Simulation summary

- ZnInGaO$_{4}$ (R3m, rhombohedral), Sr$_{\mathrm{In}}$, ordered model, charge -1, no free-carrier scattering, 1e20 defects/cm³, averaged over directions: r²SCAN + T-matrix and Boltzmann transport (remark: this method missed its lab check on dopants that give free carriers; the real, disordered material conducts heat much less well) κ$_{L}$ (300 K, defect mass perturbation only) 23.7 W/m-K